Q: What does WC give for the point defect Se_P in BaMg2P2 (I4/mmm) (1/18 substitution) (remark: doubtful: it includes the strain energy of another functional's geometry)?
A: The substitution energy is -0.75 eV.

Task: estimate the HSE06 result for a neutral Bi interstitial in Na2LaBiTe4 (P2/m) (32-atom cell) (remark: doubtful).
Answer: calculated largest eigenvalue gap in the neighborhood of the Fermi level 0.371 eV

Task: estimate the r2SCAN result for Pd2AgAuZn (Cmcm).
Answer: mass density 12.51 g cm⁻³, mean nearest-neighbor separation 2.688 Å, cell length a 4.157 Å, lattice parameter b 17.96 Å, c lattice constant 4.148 Å and average distance from Au to its 12 nearest neighbors 2.887 Å

Task: estimate the OFR2 result for Zr3TiWSi3 (P-6c2).
Answer: N(E) within ~0.4 eV of EF 0.599 states/eV per atom

Task: estimate the r2SCAN result for a neutral Ni-on-La antisite in La2NiGeO6 (C2/m) (30-atom cell, from the pure elements) (remark: not the ground state).
Answer: defect formation energy 8.39 eV

Task: estimate the r2SCAN result for Y2FeC2 (C2/m).
Answer: cell length a 10.91 Å, lattice parameter b 5.067 Å, c lattice constant 6.676 Å, mass density 5.388 g cm⁻³, mean nearest-neighbor separation 2.091 Å and β (conventional cell) 120.6 °

Q: What does optB86b-vdW give for V substituting for Hf in HfPtZn (P-62m) (16.7% V)?
A: The N(E) within ~0.4 eV of EF is 0.680 states/eV per atom, the total magnetic moment per cell is 0.000 μ_B and the largest single-site spin moment (m_max) is 0.000 μ_B.

Task: estimate the r²SCAN+rVV10 result for the point defect Te_P (next to 4 Ga) in Ga2Al4N3P3 (P3m1) (1/12 substitution) (remark: doubtful).
Answer: substitution energy 2.03 eV

Task: estimate the LDA result for K8Sc4In4PO15 (Cm).
Answer: largest single-site spin moment (m_max) 0.365 μ_B

Task: estimate the PBEsol result for a (111)-oriented PdZn3 surface (Pm-3m) (t_film = 6.6 Å) (remark: doubtful).
Answer: N(E) within ~0.2 eV of EF 0.431 states/eV per atom

Q: What does r2SCAN give for the point defect Ni_Cu (site 1 of 4) in Mg3YCu8 (Cm) (1/24 substitution)?
A: The substitution energy is -0.16 eV.

Q: What does rMS-RPBEl give for the neutral point defect V_Ga (site 1 of 3) in Mg6Ga5Al (Immm) (pure-element reservoirs, 36-atom supercell) (remark: doubtful: it includes the strain energy of another functional's geometry)?
A: The defect formation energy is 0.80 eV.

Q: What does r2SCAN give for a neutral Si vacancy (site 2 of 3) in La2Rh3GaSi4 (P-4m2) (30-atom cell)?
A: The N(E) within ~0.4 eV of EF is 0.531 states/eV per atom.

Q: What does r2SCAN give for the neutral point defect V_Ti (site 4 of 4) in Ti6InBi (Amm2) (pure-element reservoirs, 32-atom supercell)?
A: The defect formation energy is 1.29 eV.

Q: What does WC give for the neutral point defect V_Br in a sheet of Bi2O2ClBr (-2% in-plane biaxial strain, 24-atom supercell) (remark: doubtful)?
A: The vacuum work function is 4.51 eV.

Q: What does r2SCAN give for Sr substituting for Ti in LiNbO3-type MgTiO3 (R3c) (1 in 8)?
A: The total magnetic moment per cell is 1.999 μ_B and the largest single-site spin moment (m_max) is 0.498 μ_B.

Q: What does HSE06 give for a (11-20)-oriented LiAgC2 surface (P-6m2) (t_film = 3.8 Å)?
A: The valence band maximum below the vacuum level is 6.99 eV.

Task: estimate the SevenNet-0 (machine-learned potential) result for the point defect Lu_Sc in Mg3Sc3Rh2 (P-62m) (1/9 substitution).
Answer: substitution energy 0.06 eV

Q: What does rev-vdW-DF2 give for a two-dimensional (2D) nanosheet of MnIrCl6 (C2) (layer count 1)?
A: The calculated electronic band gap is 0.17 eV.

Task: estimate the rVV10 result for a neutral Hf vacancy (4-fold site) in Hf3ZrS5Te3 (Pm) (24-atom cell, from the pure elements).
Answer: defect formation energy 5.14 eV

Q: What does PBEsol give for the neutral point defect V_O (next to 2 Ti) in tetragonal perovskite BaTiO3 (30-atom simulation cell) (remark: doubtful: the moment doesn't fit the electron count, so bands are partly filled on this k-mesh)?
A: The total magnetic moment per cell is 1.04 μ_B and the largest single-site spin moment (m_max) is 0.177 μ_B.

Q: What does HSEsol give for the neutral point defect V_K in K2NaInP2 (C2/c) (24-atom simulation cell) (remark: doubtful)?
A: The total magnetic moment per cell is 0.000 μ_B and the largest single-site spin moment (m_max) is 0.045 μ_B.

Task: estimate the r2SCAN result for a (100)-oriented Co4Ni3 surface (Immm) (t_film = 4.9 Å).
Answer: calculated electronic band gap 0.00 eV

Q: What does MS-PBEl give for a (11-20)-oriented Au2Sb surface (P63/mmc) (t_film = 10.4 Å)?
A: The vacuum work function is 4.64 eV.